First-principles data

PBE run on pyrite-type HAlO2, [001] axis strained uniaxially by +2.4% finished: conduction-band effective mass = 0.37 mₑ
PBE run on tetragonal lanthanum iron germanide LaFe9Ge4 (No. 140) finished: net spin moment = 1.24 μB/atom